Simulation summary

Task: estimate the ωB97M-V//ωB97X-D3(BJ) result for the HfI4···H2O2 precursor complex on the gas-phase protolysis pathway to Hf(OOH)I3 + HI (total electron spin 0) (remark: not checked against measurements).
Answer: relative enthalpy at 298 K (vs. separated reactants) -59.2 kJ mol⁻¹